Calculated properties

Sc3Ag3Te2Se4 in C2/m | HSE | calculated energy band gap 1.3 eV
orthorhombic SrNbO$_{3}$, (100) facet, 8.5 Å film | HSE | calculated energy band gap 0.0 eV
zircon-type praseodymium chromate(V), (100) facet, 3.6 Å film | GGA-PBEsol | calculated energy band gap 0.0 eV
YMnSiN in P4/nmm, (100) facet, 7.2 Å film | LDA | calculated energy band gap 0.0 eV
La$_{2}$PdGa in P4/mmm | HSE | calculated energy band gap 0.0 eV
alpha-silver vanadium trioxide in C2/c, (001) facet, 7.9 Å film | HSE | calculated energy band gap 3.2 eV
Sc$_{6}$N$_{5}$ in C2/m | OFR2 | calculated energy band gap 0.0 eV
Sc4AuSe3 in P2/c, (110) surface, 9.8 Å film | GGA-PBEsol | calculated energy band gap 0.0 eV